First-principles data

Calculations on 2H-SiC (space group P63mc) (started as wurtzite) with GGA-PBE (remark: doubtful: it includes the strain energy of another functional's geometry) yield a ΔE relative to P63mc of 3.45 meV/atom.
Calculations on 15R-SZn with PET-OMat-S (machine-learned potential) yield a ΔE relative to P63mc of 0.36 meV/atom.